DFT results

When a free-standing (-111) film of 6 cation layers cut from monoclinic (P21/c) HfO2 (bare, doped with 2 In for Hf and 1 O vacancy per 44 Å² cell, dopants in the second cation layer) is calculated with LDA on r2SCAN+rVV10 geometries (remark: the same calculation in r2SCAN+rVV10 missed its lab check), the segregation energy from the film's middle (negative if favorable) is -0.077 eV per In.